Calculated properties

| compound | case | functional | remark | result |
|---|---|---|---|---|
| Si(111):H (1 H per top Si) | etch step (*Si)SiI3 + I2(g) → *SiI + SiI4(g) (I2 breaking the last Si-Si back bond; once the site has reacted with 2 HI), computational cell spanning 1.15 nm² in the surface plane | r²SCAN+rVV10 | - | zero-point vibrational energy (ZPVE) correction to the pre-reaction adsorption energy 0.01 eV |
| a 2-atom Pt cluster on bare InP(110) | lowest form found, including any reaction with the surface | r²SCAN+rVV10 | may include a change of the surface itself; an atom lies within the surface; it reacts with the surface, and a lower structure may well be missing | shortest Pt-Pt internuclear distance in the cluster 2.68 Å; shortest adsorbate–P(surface) distance 2.26 Å; overall charge state of the cluster from Bader charge analysis -0.98 e; total Hirshfeld spin moment of the cluster 0.0 Bohr magnetons; adhesion energy from a single-point free-cluster reference at the supported geometry (positive if bound) 8.77 eV |
| N-doped antipolar Pbca Hf0.5Zr0.5O2 (3.12% of anion sites) with charge-compensating vacancies on 1.56% of the O sites | polar-phase (111) in-plane lattice, ε_∥ = 0%, this phase in its lowest-energy epitaxial orientation, single quasirandom Hf16Zr16O61N2 supercell | r²SCAN+rVV10 | - | V/N_cation 33.52 Å^3; mean biaxial stress (tension positive) 1.1 GPa |
| amorphous indium-gallium oxide (1:2 In:Ga) | O atom (bonded to 3 Ga; 2.59 Å from the defect) at interstitial H (charge +1; as a hydroxyl; nearest metals Ga at 2.3 Å, Ga at 2.7 Å, In at 2.7 Å, Ga at 2.8 Å and Ga at 2.9 Å) | r2SCAN meta-GGA | not checked against measurements; a learned potential made the glass; includes a lasting rearrangement of the glass; without the cell's charged background, about 0.2 eV higher per unit of positive charge; with the core hole its sign may differ | O 1s binding energy shift without final-state effects, relative to the O average in the defect-free film -0.08 eV; O 1s binding energy shift in the initial-state approximation, relative to the same atom without the defect -0.20 eV |